According to rev-vdW-DF2, Al(CH2CHCH2) on Al/Co-terminated CoAl(110) has a d(Al_ads–Co_surf), shortest of 2.21 Å, a nearest-neighbour distance from adsorbate Al to surface Al of 2.81 Å, a d(C_ads–Co_surf), shortest of 2.09 Å, a d(C_ads–Al_surf), shortest of 2.34 Å, a d(H_ads–Co_surf), shortest of 1.71 Å and a length of the longest C-H bond within the adsorbed species of 1.18 Å.

According to r2SCAN+rVV10, AlMe2(OiPr) adsorbed on bare Co(0001) (coverage 0.68 per nm², intact) (remark: at best metastable, as a reacted form is lower in r2SCAN+rVV10) has a length of the shortest adsorbate-to-surface Al-Co bond of 2.66 Å, a length of the shortest adsorbate-to-surface O-Co bond of 1.95 Å, a largest change in Al–O bond distance upon adsorption of 0.111 Å, a largest change in Al–C bond distance upon adsorption of 0.035 Å and a largest change in C–O bond distance upon adsorption of 0.020 Å.

According to r2SCAN+rVV10, AlMe2(OiPr) adsorbed on bare CoSi2(111), ending in a Si-Co-Si trilayer (coverage 0.91 per nm², intact) (remark: at best metastable, as a reacted form is lower in r2SCAN+rVV10) has a length of the shortest adsorbate-to-surface Al-Co bond of 2.61 Å, a length of the shortest adsorbate-to-surface O-Si bond of 1.73 Å, a largest change in Al–O bond distance upon adsorption of 0.215 Å, a largest change in C–O bond distance upon adsorption of 0.067 Å and a largest change in Al–C bond distance upon adsorption of 0.041 Å.